Computed values

DFT-r2SCAN gives Zr2RuHg (P4/mmm) a softest optical mode frequency at q = 0 (negative if unstable) of 77.14 cm^-1.

vdW-DF2 gives MnCr2Te4 (P-1) a total magnetic moment per atom of 0.00 μB per atom.